r2SCAN+SOC run on Pt₄ThLaSi₄ [Cmmm] (remark: doubtful: this method may have relaxed the cell to another structure than the given one) finished: energy of mixing from ThPt2Si2 and LaPt2Si2 in the I4/mmm structure = 1.135 meV/atom
PBEsol run on TlMnAlF6 [P312], O substituting for F, 1 in 18 finished: net spin moment of the cell = 14 μB, largest spin moment on one atom = 4.342 μB
PBEsol run on MnYGe [Pnma], Mo_Mn, 1 in 8 finished: substitution energy = 0.49 eV
r²SCAN run on GaCoMn [I4mm], (100)-oriented surface, 4.4 Å film finished: density of states within about 0.2 eV of the Fermi level = 0.392 states/eV per atom, spin polarisation near the Fermi level = 18.94 %, largest spin moment on one atom = 4.042 μB
PBEsol run on Mg5SSe4 [Immm], As substituting for S, 1 in 7 finished: net spin moment of the cell = 1 μB, largest spin moment on one atom = 0.349 μB
r2SCAN50 run on ZrBaAs₂O₈ [C2/m] finished: theoretical band gap = 9.43 eV
SevenNet-l3i5 (machine-learned potential) run on La6Sn2NO [Fm-3m], C substituting for O, 1 in 4 finished: substitution energy = 5.19 eV
HSE06 run on NbHf₃CN₂ [Imm2], Vac_C⁰, 35-atom cell finished: density of states within about 0.4 eV of the Fermi level = 0.343 states/eV per atom